## t-CPPD (Ca2P2O7·2H2O)
r²SCAN results
RMS atomic displacement (P, a axis, 298 K): 0.076 Å
P rms displacement from equilibrium along b, ⟨u_b²⟩^(1/2), at 298 K: 0.079 Å
root mean square atomic displacement (P, ∥ c, 298 K): 0.080 Å
RMS atomic displacement (O, a axis, 298 K): 0.104 Å
O rms displacement from equilibrium along b, ⟨u_b²⟩^(1/2), at 298 K: 0.104 Å
root mean square atomic displacement (O, ∥ c, 298 K): 0.109 Å

## ordered Ba0.2Sr0.8Te (I4/mmm)
r²SCAN+rVV10 results
root mean square atomic displacement (Ba, ∥ c, 298 K): 0.114 Å
Ba RMS displacement ⊥ c at 298 K: 0.103 Å
root mean square atomic displacement (Sr, ∥ c, 298 K): 0.110 Å
Sr RMS displacement ⊥ c at 298 K: 0.115 Å
root mean square atomic displacement (Te, ∥ c, 298 K): 0.109 Å
Te RMS displacement ⊥ c at 298 K: 0.109 Å

## BaMg2Hf2O7 (I4/mmm)
r²SCAN results
root mean square atomic displacement (O, ∥ c, 298 K): 0.084 Å
O RMS displacement ⊥ c at 298 K: 0.078 Å

## Na2MnTe2 (Ibam)
r²SCAN+rVV10 results
RMS atomic displacement (Te, a axis, 298 K): 0.153 Å
Te rms displacement from equilibrium along b, ⟨u_b²⟩^(1/2), at 298 K: 0.146 Å
root mean square atomic displacement (Te, ∥ c, 298 K): 0.126 Å

## Cu2SiSe3 (Cmc21)
r²SCAN results
RMS atomic displacement (Se, a axis, 298 K): 0.096 Å
Se rms displacement from equilibrium along b, ⟨u_b²⟩^(1/2), at 298 K: 0.096 Å
root mean square atomic displacement (Se, ∥ c, 298 K): 0.095 Å

## MgAs4 (P41212)
r²SCAN results
root mean square atomic displacement (Mg, ∥ c, 298 K): 0.107 Å
Mg RMS displacement ⊥ c at 298 K: 0.130 Å
root mean square atomic displacement (As, ∥ c, 298 K): 0.094 Å
As RMS displacement ⊥ c at 298 K: 0.096 Å

## perovskite InCrO3
r²SCAN+U results
RMS atomic displacement (In, a axis, 298 K): 0.059 Å
In rms displacement from equilibrium along b, ⟨u_b²⟩^(1/2), at 298 K: 0.079 Å
root mean square atomic displacement (In, ∥ c, 298 K): 0.064 Å
RMS atomic displacement (Cr, a axis, 298 K): 0.053 Å
Cr rms displacement from equilibrium along b, ⟨u_b²⟩^(1/2), at 298 K: 0.056 Å
root mean square atomic displacement (Cr, ∥ c, 298 K): 0.054 Å

## CuMg(SO4)2 (P21/c)
r²SCAN results
RMS atomic displacement (Cu, a axis, 298 K): 0.108 Å
Cu rms displacement from equilibrium along b, ⟨u_b²⟩^(1/2), at 298 K: 0.088 Å
root mean square atomic displacement (Cu, ∥ c, 298 K): 0.074 Å
RMS atomic displacement (Mg, a axis, 298 K): 0.082 Å
Mg rms displacement from equilibrium along b, ⟨u_b²⟩^(1/2), at 298 K: 0.085 Å
root mean square atomic displacement (Mg, ∥ c, 298 K): 0.082 Å

## Fe3Ni4 (Immm)
r²SCAN results
RMS atomic displacement (Fe, a axis, 298 K): 0.074 Å
Fe rms displacement from equilibrium along b, ⟨u_b²⟩^(1/2), at 298 K: 0.069 Å
root mean square atomic displacement (Fe, ∥ c, 298 K): 0.068 Å
RMS atomic displacement (Ni, a axis, 298 K): 0.070 Å
Ni rms displacement from equilibrium along b, ⟨u_b²⟩^(1/2), at 298 K: 0.073 Å
root mean square atomic displacement (Ni, ∥ c, 298 K): 0.067 Å

## CuC2O2N2H10Cl2 (P-1)
r²SCAN+rVV10 results
RMS atomic displacement (O, a axis, 298 K): 0.146 Å
O rms displacement from equilibrium along b, ⟨u_b²⟩^(1/2), at 298 K: 0.161 Å
root mean square atomic displacement (O, ∥ c, 298 K): 0.133 Å
RMS atomic displacement (Cl, a axis, 298 K): 0.141 Å
Cl rms displacement from equilibrium along b, ⟨u_b²⟩^(1/2), at 298 K: 0.137 Å
root mean square atomic displacement (Cl, ∥ c, 298 K): 0.147 Å

## CaUO4 (R-3m)
r²SCAN results
root mean square atomic displacement (Ca, ∥ c, 298 K): 0.071 Å
Ca RMS displacement ⊥ c at 298 K: 0.079 Å
root mean square atomic displacement (U, ∥ c, 298 K): 0.054 Å
U RMS displacement ⊥ c at 298 K: 0.055 Å
root mean square atomic displacement (O, ∥ c, 298 K): 0.076 Å
O RMS displacement ⊥ c at 298 K: 0.079 Å

## Ag3TaSe3S (R3m)
r²SCAN+rVV10 results
root mean square atomic displacement (S, ∥ c, 298 K): 0.125 Å
S RMS displacement ⊥ c at 298 K: 0.161 Å

## Zn2Sn2SbP3 (C2)
r²SCAN+rVV10 results
RMS atomic displacement (Zn, a axis, 298 K): 0.107 Å
Zn rms displacement from equilibrium along b, ⟨u_b²⟩^(1/2), at 298 K: 0.109 Å
root mean square atomic displacement (Zn, ∥ c, 298 K): 0.108 Å
RMS atomic displacement (Sn, a axis, 298 K): 0.093 Å
Sn rms displacement from equilibrium along b, ⟨u_b²⟩^(1/2), at 298 K: 0.096 Å
root mean square atomic displacement (Sn, ∥ c, 298 K): 0.095 Å

## MgScGaO4 (Imma)
r²SCAN results
RMS atomic displacement (Mg, a axis, 298 K): 0.067 Å
Mg rms displacement from equilibrium along b, ⟨u_b²⟩^(1/2), at 298 K: 0.073 Å
root mean square atomic displacement (Mg, ∥ c, 298 K): 0.068 Å
RMS atomic displacement (Sc, a axis, 298 K): 0.067 Å
Sc rms displacement from equilibrium along b, ⟨u_b²⟩^(1/2), at 298 K: 0.056 Å
root mean square atomic displacement (Sc, ∥ c, 298 K): 0.063 Å

## Ca5MnO6 (C2/m)
r²SCAN+U results
RMS atomic displacement (Ca, a axis, 298 K): 0.070 Å
Ca rms displacement from equilibrium along b, ⟨u_b²⟩^(1/2), at 298 K: 0.068 Å
root mean square atomic displacement (Ca, ∥ c, 298 K): 0.070 Å
RMS atomic displacement (Mn, a axis, 298 K): 0.084 Å
Mn rms displacement from equilibrium along b, ⟨u_b²⟩^(1/2), at 298 K: 0.097 Å
root mean square atomic displacement (Mn, ∥ c, 298 K): 0.091 Å

## Gd2O2Se (P-3m1)
r²SCAN results
root mean square atomic displacement (Gd, ∥ c, 298 K): 0.066 Å
Gd RMS displacement ⊥ c at 298 K: 0.064 Å
root mean square atomic displacement (O, ∥ c, 298 K): 0.075 Å
O RMS displacement ⊥ c at 298 K: 0.077 Å
root mean square atomic displacement (Se, ∥ c, 298 K): 0.069 Å
Se RMS displacement ⊥ c at 298 K: 0.076 Å

## Hg2WO4 (C2/c)
r²SCAN+rVV10 results
RMS atomic displacement (Hg, a axis, 298 K): 0.122 Å
Hg rms displacement from equilibrium along b, ⟨u_b²⟩^(1/2), at 298 K: 0.135 Å
root mean square atomic displacement (Hg, ∥ c, 298 K): 0.135 Å
RMS atomic displacement (W, a axis, 298 K): 0.099 Å
W rms displacement from equilibrium along b, ⟨u_b²⟩^(1/2), at 298 K: 0.085 Å
root mean square atomic displacement (W, ∥ c, 298 K): 0.089 Å

## Sr2CoInO5 (Cmc21)
r²SCAN+U results
RMS atomic displacement (In, a axis, 298 K): 0.066 Å
In rms displacement from equilibrium along b, ⟨u_b²⟩^(1/2), at 298 K: 0.075 Å
root mean square atomic displacement (In, ∥ c, 298 K): 0.082 Å
RMS atomic displacement (O, a axis, 298 K): 0.084 Å
O rms displacement from equilibrium along b, ⟨u_b²⟩^(1/2), at 298 K: 0.084 Å
root mean square atomic displacement (O, ∥ c, 298 K): 0.097 Å

## CaCN2 (R-3m)
r²SCAN results
root mean square atomic displacement (Ca, ∥ c, 298 K): 0.101 Å
Ca RMS displacement ⊥ c at 298 K: 0.096 Å
root mean square atomic displacement (C, ∥ c, 298 K): 0.088 Å
C RMS displacement ⊥ c at 298 K: 0.098 Å
root mean square atomic displacement (N, ∥ c, 298 K): 0.089 Å
N RMS displacement ⊥ c at 298 K: 0.119 Å

## ZnFeAlO4 (Imma)
r²SCAN+U results
RMS atomic displacement (Al, a axis, 298 K): 0.065 Å
Al rms displacement from equilibrium along b, ⟨u_b²⟩^(1/2), at 298 K: 0.059 Å
root mean square atomic displacement (Al, ∥ c, 298 K): 0.060 Å
RMS atomic displacement (O, a axis, 298 K): 0.066 Å
O rms displacement from equilibrium along b, ⟨u_b²⟩^(1/2), at 298 K: 0.065 Å
root mean square atomic displacement (O, ∥ c, 298 K): 0.065 Å

## LiH2PO3 (Pna21)
r²SCAN results
RMS atomic displacement (Li, a axis, 298 K): 0.122 Å
Li rms displacement from equilibrium along b, ⟨u_b²⟩^(1/2), at 298 K: 0.144 Å
root mean square atomic displacement (Li, ∥ c, 298 K): 0.134 Å
RMS atomic displacement (H, a axis, 298 K): 0.191 Å
H rms displacement from equilibrium along b, ⟨u_b²⟩^(1/2), at 298 K: 0.164 Å
root mean square atomic displacement (H, ∥ c, 298 K): 0.188 Å

## KNaEuTaO5 (P4/nmm)
r²SCAN results
root mean square atomic displacement (K, ∥ c, 298 K): 0.212 Å
K RMS displacement ⊥ c at 298 K: 0.123 Å
root mean square atomic displacement (Na, ∥ c, 298 K): 0.094 Å
Na RMS displacement ⊥ c at 298 K: 0.092 Å
root mean square atomic displacement (Eu, ∥ c, 298 K): 0.084 Å
Eu RMS displacement ⊥ c at 298 K: 0.068 Å

## Sc3AsTe3 (P21/m)
r²SCAN+rVV10 results
RMS atomic displacement (Sc, a axis, 298 K): 0.095 Å
Sc rms displacement from equilibrium along b, ⟨u_b²⟩^(1/2), at 298 K: 0.091 Å
root mean square atomic displacement (Sc, ∥ c, 298 K): 0.095 Å
RMS atomic displacement (As, a axis, 298 K): 0.081 Å
As rms displacement from equilibrium along b, ⟨u_b²⟩^(1/2), at 298 K: 0.077 Å
root mean square atomic displacement (As, ∥ c, 298 K): 0.082 Å

## Ti3Al (P63/mmc)
r²SCAN results
root mean square atomic displacement (Ti, ∥ c, 298 K): 0.069 Å
Ti RMS displacement ⊥ c at 298 K: 0.071 Å
root mean square atomic displacement (Al, ∥ c, 298 K): 0.072 Å
Al RMS displacement ⊥ c at 298 K: 0.072 Å